Relaxed structures from a DFT study of an As vacancy near the interface of pseudomorphic In0.5Al0.5As on In0.5Ga0.5As(001)

They can include metastable forms and reference structures, such as a clean host or a free molecule. Learned potentials proposed many of the starting structures, and made any amorphous part.

A periodic cell (Al48As191Ga48In96, charge +1), relaxed in HSE06:
383
Lattice="11.8138 11.8138 0 -11.8138 11.8138 0 0 0 35.1779" pbc="T T T"
As -4.314 4.431 0.691
As 1.593 4.43 0.686
As -1.599 7.384 0.689
As 4.311 7.383 0.689
As -10.221 10.338 0.691
As -4.317 10.338 0.691
As 1.593 10.338 0.691
As 7.503 10.338 0.692
As -7.506 13.29 0.688
As -1.598 13.291 0.693
As 4.311 13.291 0.693
As 10.218 13.291 0.69
As -4.314 16.245 0.691
As 1.593 16.246 0.697
As -1.596 19.198 0.693
As 4.308 19.199 0.694
In 0.001 0.005 2.156
Ga -2.952 2.958 2.162
Ga 2.953 2.958 2.159
In -5.907 5.911 2.157
In 0 5.91 2.152
In 5.908 5.911 2.156
Ga -8.862 8.867 2.167
Ga -2.955 8.864 2.161
Ga 2.954 8.864 2.161
Ga 8.863 8.864 2.165
In -5.909 11.819 2.156
In 0 11.817 2.156
In 5.91 11.818 2.157
Ga -2.955 14.771 2.165
Ga 2.955 14.772 2.166
In 0.001 17.727 2.163
As -1.59 4.44 3.626
As 4.315 4.439 3.626
As -4.319 7.39 3.628
As 1.588 7.388 3.625
As -7.5 10.349 3.632
As -1.593 10.346 3.627
As 4.317 10.345 3.626
As 10.225 10.347 3.631
As -10.226 13.298 3.627
As -4.322 13.297 3.63
As 1.588 13.295 3.629
As 7.497 13.297 3.629
As -1.593 16.254 3.631
As 4.317 16.254 3.632
As -4.319 19.202 3.628
As 1.587 19.207 3.636
In 0.002 2.966 5.092
Ga -2.951 5.919 5.093
Ga 2.953 5.917 5.092
In -5.906 8.872 5.093
In 0 8.87 5.089
In 5.908 8.87 5.093
Ga -8.862 11.83 5.098
Ga -2.955 11.824 5.094
Ga 2.955 11.823 5.093
Ga 8.863 11.826 5.097
In -5.91 14.779 5.096
In 0 14.777 5.093
In 5.911 14.779 5.095
Ga -2.956 17.731 5.099
Ga 2.956 17.733 5.099
In 0.001 20.691 5.105
As -4.313 4.445 6.565
As 1.588 4.446 6.563
As -1.591 7.4 6.562
As 4.315 7.397 6.562
As 1.588 10.349 6.56
As 7.497 10.349 6.563
As -10.225 10.363 6.575
As -4.319 10.351 6.564
As -7.503 13.31 6.571
As -1.594 13.305 6.563
As 4.318 13.303 6.562
As 10.226 13.307 6.565
As -4.324 16.258 6.568
As 1.589 16.256 6.564
As -1.595 19.212 6.569
As 4.319 19.215 6.568
In 0.003 0.034 8.045
Ga -2.944 2.975 8.031
Ga 2.949 2.977 8.038
In -5.897 5.93 8.031
In 0.002 5.927 8.027
In 5.899 5.923 8.034
Ga -8.854 8.886 8.032
Ga -2.952 8.878 8.029
Ga 2.951 8.875 8.026
Ga 8.855 8.877 8.035
In -5.909 11.831 8.028
In -0.001 11.828 8.024
In 5.91 11.83 8.026
Ga -2.958 14.782 8.03
Ga 2.957 14.783 8.026
In -0.001 17.735 8.028
As -1.584 4.456 9.505
As 4.304 4.459 9.514
As -4.308 7.406 9.508
As 1.588 7.404 9.501
As -7.491 10.361 9.509
As -1.593 10.36 9.499
As 4.316 10.355 9.495
As 10.225 10.356 9.501
As -10.231 13.335 9.525
As -4.323 13.309 9.501
As 1.589 13.307 9.494
As 7.503 13.308 9.494
As -1.596 16.262 9.499
As 4.322 16.264 9.493
As -4.329 19.218 9.508
As 1.588 19.222 9.49
Ga 2.964 17.758 10.944
In 0.011 3.019 11.004
Ga -2.938 5.935 10.974
Ga 2.94 5.936 10.985
In -5.889 8.89 10.976
In -0.002 8.882 10.96
In 5.889 8.879 10.974
Ga -8.863 11.841 10.966
Ga -2.96 11.834 10.966
Ga 2.955 11.835 10.955
Ga 8.87 11.841 10.961
In -5.916 14.786 10.964
In -0.004 14.781 10.956
In 5.923 14.796 10.953
Ga -2.962 17.739 10.964
In 0 20.692 10.965
As -4.306 4.455 12.433
As 7.505 10.348 12.426
As -10.22 10.352 12.431
As 1.588 10.364 12.43
As -7.511 13.322 12.439
As -1.599 13.316 12.433
As 4.326 13.316 12.419
As 10.235 13.316 12.435
As -4.33 16.267 12.434
As 1.583 16.29 12.399
As -1.594 19.213 12.433
As 4.325 19.22 12.429
As 1.569 4.521 12.506
As -1.577 7.418 12.454
As 4.292 7.419 12.464
As -4.299 10.361 12.459
Ga 2.976 14.844 13.834
In 0.009 0.017 13.893
Ga -2.927 2.993 13.891
Ga 2.94 2.989 13.907
In -5.889 5.941 13.893
In 5.89 5.924 13.901
Ga -8.857 8.875 13.895
Ga -2.923 8.887 13.934
Ga 2.898 8.88 13.923
Ga 8.863 8.874 13.902
In -5.923 11.832 13.894
In -0.038 11.8 13.885
In 5.943 11.858 13.872
Ga -2.973 14.784 13.896
In -0.003 17.737 13.898
In 0.016 6.045 14.016
As 1.541 13.39 15.278
As -1.573 4.466 15.38
As 4.291 4.471 15.382
As -4.309 7.411 15.375
As -7.498 10.345 15.367
As -1.553 10.347 15.436
As 4.342 10.34 15.36
As 10.238 10.344 15.36
As -10.223 13.307 15.369
As -4.347 13.32 15.358
As 7.525 13.318 15.361
As -1.597 16.254 15.357
As 4.33 16.268 15.355
As -4.325 19.209 15.367
As 1.592 19.207 15.36
As 1.532 7.598 15.569
Ga 3.226 12.164 16.493
In 0.004 2.966 16.835
Ga 2.9 5.94 16.83
Ga -2.922 5.957 16.831
In -5.907 8.878 16.844
Ga -8.863 11.82 16.828
Ga -2.97 11.848 16.805
Ga 8.896 11.836 16.814
In -5.935 14.784 16.836
In 5.96 14.826 16.811
Ga -2.954 17.725 16.828
Ga 2.955 17.733 16.822
In 0.007 20.678 16.835
In 5.95 8.892 16.862
In -0.039 14.786 16.863
In 0.101 9.249 17.228
As 1.596 4.435 18.313
As -4.284 4.465 18.311
As -1.561 7.448 18.3
As 4.349 7.365 18.29
As -10.216 10.338 18.3
As -4.3 10.339 18.299
As 7.563 10.337 18.297
As -1.557 13.223 18.304
As -7.505 13.29 18.304
As 4.356 13.311 18.301
As 10.231 13.3 18.305
As -4.285 16.211 18.29
As 1.599 16.241 18.286
As -1.582 19.189 18.295
As 4.309 19.2 18.296
In 0.095 11.423 19.394
In -0.045 5.884 19.739
In 5.952 11.781 19.735
Al 2.905 14.729 19.748
Al -2.977 8.83 19.784
In -11.807 11.81 19.766
In -5.908 11.798 19.757
Al -2.922 14.718 19.756
Al -8.859 14.759 19.767
Al 8.856 14.762 19.762
In -5.861 17.668 19.784
In 0.005 17.707 19.765
In 5.877 17.703 19.765
Al -2.921 20.655 19.772
Al 2.95 20.669 19.762
Al 3.211 8.518 20.082
As 1.546 13.08 21.024
As -1.61 4.413 21.237
As 4.317 4.41 21.236
As -4.34 7.357 21.234
As -7.51 10.327 21.225
As -1.574 10.322 21.168
As 4.329 10.331 21.222
As 10.226 10.328 21.231
As -10.213 13.286 21.231
As -4.301 13.269 21.217
As 7.496 13.281 21.224
As -1.584 16.206 21.211
As 4.279 16.195 21.206
As -4.282 19.175 21.227
As 1.601 19.185 21.223
As 1.541 7.294 21.309
In 0.016 14.629 22.575
In -0.004 2.936 22.696
Al 2.966 5.841 22.744
Al -2.975 5.89 22.692
In -5.926 8.842 22.698
In 5.94 8.817 22.716
In -0.045 8.874 22.713
Al -8.859 11.801 22.692
Al -2.931 11.788 22.658
Al 2.904 11.788 22.659
Al 8.861 11.8 22.686
In -5.892 14.737 22.696
In 5.888 14.75 22.691
Al -2.93 17.683 22.692
Al 2.94 17.683 22.678
In 0.008 20.658 22.697
As -4.295 10.315 24.13
As -1.59 13.256 24.131
As 4.281 13.252 24.12
As 1.579 16.155 24.08
As -1.591 19.172 24.149
As 4.29 19.164 24.145
As -4.323 4.408 24.153
As 1.592 4.39 24.185
As -1.613 7.356 24.158
As 4.313 7.359 24.163
As -10.212 10.324 24.155
As 1.596 10.313 24.153
As 7.511 10.327 24.158
As -7.5 13.27 24.157
As 10.208 13.274 24.154
As -4.298 16.222 24.152
In -0.006 5.891 25.63
Al -2.963 8.841 25.618
Al 2.953 8.841 25.625
In -5.893 11.787 25.61
In -0.004 11.793 25.623
In 5.887 11.795 25.611
Al -8.853 14.734 25.636
Al -2.939 14.741 25.607
Al 2.94 14.736 25.596
Al 8.85 14.749 25.618
In -5.893 17.693 25.629
In 0.009 17.657 25.579
In 5.895 17.703 25.62
Al -2.946 20.648 25.618
Al 2.949 20.648 25.614
In -0.002 23.61 25.62
As -1.609 4.411 27.082
As 4.311 4.412 27.086
As -4.317 7.366 27.08
As 1.598 7.368 27.085
As -7.504 10.314 27.071
As -1.604 10.316 27.08
As 4.303 10.318 27.084
As 10.213 10.318 27.078
As -10.218 13.268 27.089
As -4.3 13.271 27.072
As 1.597 13.271 27.079
As 7.492 13.271 27.073
As -1.596 16.219 27.073
As 4.292 16.214 27.065
As -4.303 19.181 27.084
As 1.591 19.155 27.055
In -0.003 2.94 28.549
Al -2.96 5.893 28.547
Al 2.956 5.892 28.55
In -5.911 8.845 28.549
Al -8.857 11.79 28.544
Al -2.953 11.798 28.547
Al 2.95 11.799 28.55
Al 8.854 11.797 28.541
In -5.898 14.746 28.546
In 0.001 14.749 28.549
In 5.897 14.751 28.543
Al -2.946 17.701 28.544
Al 2.948 17.697 28.537
In 0.002 20.642 28.531
In -0.003 8.847 28.552
In 5.909 8.845 28.55
As -4.316 4.416 30.006
As 1.597 4.419 30.009
As -1.605 7.37 30.01
As 4.307 7.372 30.012
As -10.217 10.312 29.999
As -4.311 10.324 30.009
As 1.597 10.325 30.013
As 7.505 10.325 30.01
As -7.507 13.275 30.005
As -1.601 13.276 30.011
As 4.303 13.278 30.012
As 10.207 13.276 30.005
As -4.304 16.23 30.008
As 1.597 16.229 30.01
As -1.599 19.182 30.008
As 4.299 19.179 30.003
In -0.001 5.898 31.476
Al -2.956 8.851 31.477
Al 2.954 8.852 31.478
In -5.907 11.804 31.476
In -0.001 11.805 31.48
In 5.907 11.805 31.477
Al -8.859 14.756 31.472
Al -2.952 14.757 31.478
Al 2.952 14.758 31.479
Al 8.856 14.757 31.473
In -5.903 17.71 31.474
In 0.001 17.709 31.477
In 5.902 17.71 31.474
Al -2.951 20.663 31.474
Al 2.951 20.659 31.473
In 0 23.612 31.465
As -1.604 4.424 32.937
As 4.306 4.424 32.936
As -4.313 7.376 32.938
As 1.597 7.377 32.94
As -7.512 10.329 32.936
As -1.604 10.332 32.941
As 4.306 10.332 32.942
As 10.214 10.331 32.938
As -10.218 13.279 32.932
As -4.31 13.283 32.94
As 1.597 13.284 32.944
As 7.504 13.283 32.94
As -1.601 16.238 32.942
As 4.303 16.239 32.943
As -4.307 19.19 32.939
As 1.597 19.188 32.941
In 0 2.948 34.398
Al -2.956 5.904 34.405
Al 2.955 5.904 34.404
In -5.91 8.857 34.403
In 0 8.858 34.404
In 5.91 8.857 34.404
Al -8.862 11.81 34.403
Al -2.955 11.811 34.408
Al 2.954 11.811 34.409
Al 8.862 11.811 34.405
In -5.907 14.765 34.403
In 0 14.765 34.408
In 5.907 14.764 34.404
Al -2.952 17.718 34.408
Al 2.952 17.718 34.41
In 0 20.671 34.404

A periodic cell (Al48As191Ga48In96, net moment 1 μB), relaxed in HSE06:
383
Lattice="11.8138 11.8138 0 -11.8138 11.8138 0 0 0 35.1779" pbc="T T T"
As -4.314 4.431 0.691
As 1.592 4.43 0.685
As -1.598 7.383 0.689
As 4.31 7.383 0.689
As -10.221 10.338 0.691
As -4.316 10.338 0.691
As 1.593 10.338 0.691
As 7.501 10.338 0.692
As -7.505 13.289 0.688
As -1.598 13.291 0.693
As 4.31 13.291 0.694
As 10.217 13.29 0.689
As -4.314 16.245 0.691
As 1.593 16.247 0.697
As -1.596 19.198 0.693
As 4.309 19.198 0.694
In 0 0.004 2.158
Ga -2.953 2.957 2.163
Ga 2.952 2.957 2.16
In -5.907 5.91 2.159
In 0 5.909 2.154
In 5.906 5.911 2.158
Ga -8.862 8.866 2.168
Ga -2.954 8.864 2.163
Ga 2.953 8.863 2.163
Ga 8.861 8.865 2.166
In -5.908 11.818 2.158
In 0 11.818 2.159
In 5.908 11.818 2.16
Ga -2.955 14.771 2.167
Ga 2.954 14.772 2.168
In 0 17.728 2.165
As -1.59 4.439 3.627
As 4.314 4.438 3.627
As -4.318 7.389 3.629
As 1.587 7.388 3.626
As -7.499 10.348 3.632
As -1.592 10.345 3.628
As 4.316 10.345 3.628
As 10.224 10.346 3.632
As -10.226 13.298 3.627
As -4.322 13.296 3.631
As 1.588 13.296 3.631
As 7.496 13.297 3.631
As -1.593 16.253 3.632
As 4.317 16.253 3.633
As -4.32 19.203 3.629
As 1.587 19.208 3.638
In 0.001 2.966 5.096
Ga -2.951 5.918 5.097
Ga 2.952 5.916 5.096
In -5.905 8.871 5.097
In 0.001 8.87 5.095
In 5.906 8.87 5.098
Ga -8.862 11.829 5.099
Ga -2.954 11.823 5.098
Ga 2.954 11.823 5.098
Ga 8.862 11.825 5.101
In -5.91 14.778 5.099
In 0 14.777 5.099
In 5.91 14.779 5.101
Ga -2.957 17.731 5.101
Ga 2.956 17.733 5.103
In 0.001 20.691 5.108
As -4.313 4.445 6.568
As 1.587 4.445 6.566
As -1.59 7.397 6.565
As 4.313 7.396 6.564
As -4.318 10.349 6.567
As 1.588 10.349 6.565
As -10.225 10.364 6.574
As 7.494 10.35 6.566
As -7.503 13.308 6.57
As -1.593 13.303 6.566
As 4.317 13.302 6.566
As 10.225 13.307 6.567
As -4.325 16.259 6.569
As 1.589 16.256 6.567
As -1.596 19.212 6.568
As 4.32 19.214 6.57
In 0.003 0.033 8.05
Ga -2.946 2.972 8.038
Ga 2.949 2.975 8.042
In -5.897 5.927 8.039
In 0.002 5.927 8.036
In 5.898 5.924 8.04
Ga -8.854 8.887 8.034
Ga -2.949 8.877 8.037
Ga 2.952 8.875 8.035
Ga 8.854 8.877 8.038
In -5.908 11.83 8.032
In 0 11.829 8.034
In 5.907 11.828 8.037
Ga -2.958 14.783 8.033
Ga 2.956 14.782 8.035
In -0.002 17.736 8.033
As -1.584 4.454 9.51
As 4.303 4.456 9.515
As -4.307 7.404 9.512
As 1.587 7.406 9.507
As -7.49 10.358 9.512
As -1.589 10.356 9.505
As 4.313 10.354 9.503
As 10.224 10.356 9.5
As -10.232 13.334 9.527
As -4.323 13.308 9.502
As 1.59 13.306 9.502
As 7.501 13.308 9.499
As -1.596 16.263 9.499
As 4.323 16.263 9.498
As -4.331 19.22 9.509
As 1.589 19.225 9.489
Ga 2.958 17.755 10.95
In 0.009 3.017 11.013
Ga -2.938 5.932 10.985
Ga 2.942 5.937 10.991
In -5.888 8.888 10.984
In 0.008 8.891 10.98
In 5.893 8.883 10.987
Ga -8.863 11.839 10.972
Ga -2.957 11.834 10.97
Ga 2.952 11.83 10.975
Ga 8.865 11.835 10.968
In -5.915 14.786 10.967
In -0.002 14.787 10.964
In 5.915 14.788 10.967
Ga -2.962 17.74 10.965
In -0.001 20.692 10.967
As -4.309 4.452 12.437
As -10.221 10.351 12.434
As 7.497 10.361 12.438
As -7.509 13.32 12.442
As -1.598 13.315 12.43
As 4.323 13.313 12.43
As 10.232 13.313 12.437
As -4.33 16.268 12.433
As 1.59 16.286 12.405
As -1.594 19.214 12.432
As 4.326 19.216 12.431
As 1.568 4.522 12.51
As -1.574 7.417 12.458
As 4.291 7.417 12.464
As -4.295 10.359 12.462
As 1.591 10.364 12.454
In 0.004 0.014 13.898
Ga -2.936 2.984 13.901
Ga 2.941 2.99 13.911
In -5.894 5.934 13.905
In 5.892 5.929 13.902
Ga -8.858 8.87 13.899
Ga -2.914 8.889 13.944
Ga 8.857 8.876 13.897
In -5.918 11.832 13.899
In -0.012 11.847 13.908
In 5.907 11.842 13.909
Ga -2.968 14.787 13.894
Ga 2.957 14.817 13.865
In -0.002 17.734 13.894
In 0.018 6.05 14.029
Ga 2.942 8.897 13.954
As 1.592 13.356 15.316
As -1.576 4.463 15.379
As 4.292 4.473 15.383
As -4.304 7.407 15.375
As -7.495 10.342 15.368
As 10.232 10.343 15.362
As -1.538 10.358 15.427
As 4.302 10.383 15.388
As -10.223 13.305 15.37
As -4.34 13.319 15.359
As 7.514 13.314 15.363
As -1.597 16.258 15.357
As 4.329 16.259 15.357
As -4.324 19.212 15.369
As 1.593 19.202 15.363
As 1.538 7.602 15.571
In -0.001 2.964 16.836
Ga -2.928 5.946 16.841
Ga 2.899 5.943 16.835
In -5.902 8.872 16.846
In 5.92 8.915 16.816
Ga -8.861 11.818 16.827
Ga -2.955 11.847 16.806
Ga 2.85 11.839 16.842
Ga 8.877 11.83 16.818
In -5.931 14.784 16.832
In -0.016 14.766 16.816
In 5.925 14.79 16.828
Ga -2.954 17.728 16.823
Ga 2.954 17.717 16.826
In 0.004 20.675 16.831
In 0.108 9.26 17.231
As -4.293 4.45 18.301
As 1.595 4.431 18.312
As -1.564 7.445 18.291
As 4.355 7.369 18.284
As -10.216 10.334 18.299
As -4.293 10.337 18.297
As 7.533 10.337 18.296
As -1.539 13.229 18.293
As -7.502 13.289 18.303
As 4.32 13.294 18.266
As 10.225 13.296 18.304
As -4.281 16.209 18.288
As 1.6 16.222 18.286
As -1.585 19.19 18.296
As 4.311 19.196 18.295
In 0.125 11.413 19.351
In -0.046 5.889 19.731
In 5.924 11.827 19.71
Al -2.91 14.713 19.747
Al 2.943 14.711 19.739
In 0.012 17.698 19.749
Al -2.964 8.831 19.784
In -11.81 11.809 19.76
In -5.901 11.795 19.751
Al -8.859 14.757 19.764
Al 8.853 14.765 19.76
In -5.86 17.671 19.774
In 5.885 17.696 19.759
Al -2.934 20.664 19.758
Al 2.953 20.665 19.759
Al 3.216 8.526 20.071
As 1.551 13.077 21.015
As -1.608 4.416 21.235
As 4.319 4.411 21.232
As -4.336 7.357 21.231
As -7.507 10.328 21.222
As -1.567 10.338 21.159
As 4.335 10.336 21.214
As 10.222 10.327 21.226
As -10.212 13.283 21.229
As -4.295 13.268 21.213
As 7.5 13.278 21.223
As -1.58 16.206 21.207
As 4.28 16.204 21.21
As -4.281 19.175 21.223
As 1.6 19.182 21.218
As 1.544 7.299 21.301
Al 2.904 11.785 22.649
In 0.021 14.621 22.558
In -0.005 2.937 22.689
Al 2.966 5.844 22.736
Al -2.973 5.891 22.689
In -5.922 8.84 22.691
In 5.938 8.821 22.703
In -0.047 8.881 22.699
Al -8.857 11.8 22.688
Al -2.928 11.782 22.654
Al 8.861 11.802 22.681
In -5.889 14.736 22.686
In 5.891 14.752 22.68
Al -2.929 17.683 22.684
Al 2.941 17.685 22.676
In 0.006 20.656 22.685
As -4.296 10.314 24.131
As -1.589 13.259 24.127
As 4.281 13.254 24.114
As -4.297 16.222 24.148
As 1.577 16.152 24.075
As -1.592 19.173 24.145
As 4.291 19.167 24.146
As -4.321 4.407 24.152
As 1.593 4.39 24.18
As -1.609 7.36 24.154
As 4.314 7.361 24.159
As -10.213 10.322 24.151
As 1.597 10.311 24.151
As 7.51 10.326 24.154
As -7.498 13.271 24.153
As 10.209 13.274 24.154
In -0.006 5.892 25.622
Al -2.961 8.842 25.614
Al 2.952 8.841 25.619
In -5.893 11.786 25.606
In -0.004 11.794 25.614
In 5.886 11.797 25.602
Al -8.851 14.735 25.631
Al -2.938 14.741 25.601
Al 2.941 14.736 25.588
Al 8.851 14.749 25.615
In -5.893 17.694 25.62
In 0.01 17.656 25.57
In 5.897 17.703 25.614
Al -2.947 20.648 25.613
Al 2.949 20.649 25.612
In 0 23.61 25.614
As -1.607 4.412 27.08
As 4.312 4.413 27.083
As -4.315 7.366 27.078
As 1.598 7.367 27.083
As -7.505 10.316 27.071
As -1.603 10.318 27.078
As 4.303 10.32 27.08
As 10.212 10.318 27.076
As -10.216 13.267 27.086
As -4.299 13.271 27.07
As 1.598 13.271 27.075
As 7.492 13.27 27.07
As -1.596 16.221 27.071
As 4.292 16.216 27.062
As -4.303 19.181 27.081
As 1.59 19.154 27.052
In -0.002 2.939 28.544
Al -2.959 5.893 28.544
Al 2.956 5.892 28.547
In -5.91 8.845 28.545
In -0.002 8.847 28.547
In 5.908 8.846 28.544
Al -8.857 11.791 28.543
Al -2.952 11.798 28.543
Al 2.95 11.8 28.545
Al 8.854 11.797 28.537
In -5.897 14.747 28.541
In 0.001 14.75 28.543
In 5.897 14.752 28.537
Al -2.946 17.702 28.54
Al 2.948 17.698 28.533
In 0.001 20.642 28.527
As -4.316 4.415 30.004
As 1.598 4.418 30.008
As -1.604 7.371 30.008
As 4.307 7.373 30.01
As -10.218 10.312 29.997
As -4.31 10.325 30.007
As 1.597 10.326 30.011
As 7.504 10.325 30.009
As -7.505 13.276 30.004
As -1.601 13.278 30.009
As 4.302 13.279 30.009
As 10.207 13.276 30.003
As -4.304 16.23 30.006
As 1.597 16.23 30.008
As -1.6 19.183 30.006
As 4.3 19.18 30.001
In -0.001 5.898 31.473
Al -2.955 8.851 31.475
Al 2.954 8.852 31.476
In -5.906 11.804 31.474
In 0 11.806 31.477
In 5.906 11.805 31.474
Al -8.859 14.756 31.471
Al -2.951 14.758 31.476
Al 2.951 14.758 31.477
Al 8.856 14.757 31.47
In -5.903 17.71 31.472
In 0.001 17.71 31.474
In 5.902 17.71 31.471
Al -2.952 20.664 31.473
Al 2.951 20.66 31.471
In -0.001 23.612 31.463
As -1.604 4.423 32.935
As 4.306 4.424 32.936
As -4.313 7.376 32.937
As 1.597 7.377 32.938
As -7.511 10.329 32.935
As -1.603 10.332 32.94
As 4.305 10.333 32.941
As 10.213 10.331 32.937
As -10.218 13.279 32.931
As -4.309 13.283 32.939
As 1.597 13.285 32.943
As 7.504 13.284 32.939
As -1.601 16.239 32.941
As 4.303 16.239 32.941
As -4.308 19.19 32.939
As 1.597 19.189 32.941
In 0 2.947 34.398
Al -2.955 5.903 34.404
Al 2.954 5.903 34.404
In -5.909 8.857 34.404
In 0 8.858 34.404
In 5.908 8.857 34.404
Al -8.862 11.809 34.403
Al -2.954 11.811 34.408
Al 2.954 11.812 34.409
Al 8.861 11.811 34.405
In -5.906 14.765 34.403
In 0 14.766 34.408
In 5.906 14.764 34.404
Al -2.953 17.718 34.408
Al 2.952 17.718 34.41
In 0 20.671 34.404
